DFT results

[PBEsol] Ca-substituted m-phase ZrO2 (P21/c) with a Ca cation fraction of 3.12% and a compensating O-vacancy fraction of 1.56%, εxx = εyy = -3% referred to the polar phase's (001) plane, this phase's own lowest-energy orientation, one SQS realization, Zr31CaO63 (remark: not checked against measurements): mean static permittivity (at fixed strain) = 19.1, static permittivity normal to the film (at fixed strain, with its long axis along the film's normal and its twofold axis in the film's plane) = 16.4, mean optical permittivity = 5.28, lowest principal static permittivity (at fixed strain) = 16.2, middle principal static permittivity (at fixed strain) = 20.0, highest principal static permittivity (at fixed strain) = 21.1